Compound  Symmetry  System  Theory  Result  measured
Al2Ba3HgO5Te  P213, no. 198  -  r²SCAN  shear modulus 40 GPa; elastic modulus (E) 101 GPa  -
ordered Hf0.5Ti0.5O2(011)  Pbcn, no. 60  -  r²SCAN  surface formation energy 1.24 J m-2  -
AuGaTe2  Ibam, no. 72  -  HSE06  net magnetization 0.00 μ_B/atom  -
GeN4Si2  Fd-3m, no. 227  temperature: 300  Boltzmann equation in PET-MAD, on a structure that the potential relaxed and DFT didn't  mean phonon thermal conductivity κph at 300 K from the Peierls-Boltzmann equation with a learned interatomic potential 78.61 W/(m K); κL along the highest-κL direction (BTE, MLIP, 300 K) 78.61 W/(m K); lattice thermal conductivity along the least conductive direction at 300 K (BTE, machine-learned potential) 78.61 W/(m K); lattice thermal conductivity anisotropy ratio κ_max/κ_min at 300 K (BTE, machine-learned potential) 1.00; average isotopically pure lattice thermal conductivity at 300 K (BTE, machine-learning potential) 85.67 W/(m K); phonon ⟨Γ/ω⟩ at 300 K (MLIP, BTE) 0.40 %  -
AgInS4Zn2  I-4, no. 82  wavelength: 405, thickness: 500, diameter: 20, bias: 1.2, gap: HSE06, bands: semilocal  HSE06, with r2SCAN's spin-orbit correction  computed photodiode band gap 2.09 eV  -
Mn3O7Zn  R-3, no. 148  -  r²SCAN  shear modulus 51 GPa; elastic modulus (E) 134 GPa  -
O6TeY2  P321, no. 150  -  HSE06  computed band gap Eg 5.20 eV  -
Bi2CrFeO6  Pc, no. 7  -  r2SCAN+U  site magnetic moment (max.) 3.95 Bohr magnetons; μ0M 0.19 T; energy change from FM to the most stable non-FM ordering -24.9 meV per magnetic atom  -
Nb2Ni  Fmmm, no. 69  -  r2SCAN, quasi-harmonic to first order  r²SCAN orientation-averaged coefficient of linear thermal expansion at 300 K 8.5 ×10⁻⁶ K⁻¹; r²SCAN mean coefficient of linear thermal expansion (CLTE) between 300 and 1000 K 9.0 ×10⁻⁶ K⁻¹; mode-averaged Grüneisen parameter at 300 K calculated with the r²SCAN functional 1.86; r2SCAN thermal pressure coefficient at 300 K 4.81 MPa/K  -
GaS3Sc4(100)  I4/mmm, no. 139  -  r²SCAN  surface formation energy 0.74 J m-2  -
TiW6Re3  P4/mmm  -  r²SCAN  computed band gap Eg 0.00 eV  -
wurtzite BeO  P63mc, no. 186  -  HSE06  computed Eg^dir 9.58 eV  band gap 10.6 eV
BeLi2S4Si  I-4, no. 82  -  HSE06  V/N 17.8 Å3/atom  -
nisbite (NiSb2)  -  -  r²SCAN  photon-energy span of the hyperbolic band 0.00 eV; C*ab 1; lightness in CIE L*a*b* colour space 84; color coordinate a* 0.00; CIE b* 0.0; minimum ħω_p over polarizations 4.40 eV  -
GaGe2AsTe6  R3  -  r2SCAN+rVV10  incompressibility 29 GPa  -
Bi5Ga4O11  Pmc21, no. 26  -  r2SCAN+rVV10  net magnetization 0.00 μ_B/atom  -
Mg2AsN3  Cmc21  -  r²SCAN  formation enthalpy -0.66 eV/atom  -
D03 CoFe3(211)  -  -  r²SCAN  work function φ 4.21 eV  -
Fe2GeMnN  I4/mcm, no. 140  -  r²SCAN  site magnetic moment (max.) 3.19 Bohr magnetons; μ0M 0.40 T; modulus of the electron spin polarization P(EF) 32 %; energy change from FM to the most stable non-FM ordering -136 meV per magnetic atom  -
MnTcO3  Pnma  (120) surface  r2SCAN+U  surface formation energy 1.78 J m-2  -
HfSe4Sr2  Pbam, no. 55  temperature: 900, bands: hse06, carriers: electrons, doping: 19  strained cells' stresses (r2SCAN+rVV10)  longitudinal (P-wave) modulus fed into AMSET 87 GPa  -
BaSnTe4Tl2  P-421c, no. 114  temperature: 300  r2SCAN+rVV10  largest eigenvalue of κ_lat (r2SCAN, phonon BTE, T = 300 K) 0.29 W/(m K); isotropic average of the lattice thermal conductivity tensor at 300 K without isotopic disorder (phonon Boltzmann equation, r2SCAN meta-GGA) 0.28 W/(m K); proportion of heat-carrying phonon scattering due to four-phonon interactions in an r2SCAN BTE calculation at 300 K 15.0 %; Λ at κ_cum/κL = 0.5 (r2SCAN phonon BTE, 300 K) 2.8 nm; κL along a at 300 K (BTE, r2SCAN) 0.29 W/(m K); r2SCAN lattice thermal conductivity κL in the b direction at 300 K from the phonon Boltzmann equation 0.29 W/(m K)  -
Ba2GaO6Ta  Fm-3m, no. 225  temperature: 300  Boltzmann equation in PET-MAD, on a structure that the potential relaxed and DFT didn't  mean phonon thermal conductivity κph at 300 K from the Peierls-Boltzmann equation with a learned interatomic potential 9.59 W/(m K); κL along the highest-κL direction (BTE, MLIP, 300 K) 9.59 W/(m K); lattice thermal conductivity along the least conductive direction at 300 K (BTE, machine-learned potential) 9.59 W/(m K); lattice thermal conductivity anisotropy ratio κ_max/κ_min at 300 K (BTE, machine-learned potential) 1.00; average isotopically pure lattice thermal conductivity at 300 K (BTE, machine-learning potential) 9.65 W/(m K); phonon ⟨Γ/ω⟩ at 300 K (MLIP, BTE) 1.82 %  -
Ir4La2Si3Ti(112)  P-4m2, no. 115  -  r²SCAN  surface formation energy 1.56 J m-2  -